r²SCAN ΔSCF on r²SCAN+rVV10 geometries run on Si3N4(0001) (β phase, NH2: 6.0 nm⁻², NH: 6.0 nm⁻²), N atom (in C6H19HfN4; bonded to H, N and Hf; accepting an H bond from N) of the adsorbed product of the step N-Hf(NEtMe)3* + N2H4 → N-Hf(NEtMe)2(NHNH2)* + HNEtMe (earlier: Hf(NEtMe)4 binds at N-H and loses NEtMe as HNEtMe), θ = 0.67 nm⁻² (remark: its lab check passed, but had no case like this; the product may have lower forms) finished: core-level N 1s binding energy (from the vacuum level of the adsorbate-free surface, calibrated to one measured line) = 402.08 eV, core-level N 1s binding-energy shift (relative to the substrate's own line) = 1.66 eV, initial-state part of the N 1s shift (relative to the substrate's own line) = 1.10 eV, final-state (screening) part of the N 1s shift (relative to the substrate's own line) = 0.56 eV
HSE06 ΔSCF on r²SCAN+rVV10 geometries run on α-cristobalite SiO2(101) slab with 4.9 Si-bound CH3 per nm² of surface, N atom (in C2H6N; bonded to 2 C, and to C of the surface) of reacted Sn(NMe2)4 (split into C7H21N3Sn (with CH3 from the slab, with no bond to the surface) and C2H6N (on Si)), θ = 0.61 nm⁻² (remark: its lab check passed, but had no case like this; other products may be lower) finished: core-level N 1s binding energy (from the vacuum level of the adsorbate-free surface, calibrated to one measured line) = 404.92 eV